Calculated properties

orthorhombic TaRuIrCo (space group Pmmm), +0.8% uniaxial strain along [100] / WC / density of states within about 0.2 eV of the Fermi level 0.882 states/eV per atom / mean Fermi velocity 3.838 10⁵ m/s
hexagonal tantalum phosphide (TaP) (space group P$\bar{6}$m2) / SCAN / density of states within about 0.2 eV of the Fermi level 0.143 states/eV per atom
trigonal FeBN$_{2}$ (space group P$\bar{3}$m1), at 4 GPa / rev-vdW-DF2 / density of states within about 0.2 eV of the Fermi level 0.461 states/eV per atom
orthorhombic PdRuSi (space group Amm2) / revPBE / density of states within about 0.2 eV of the Fermi level 0.559 states/eV per atom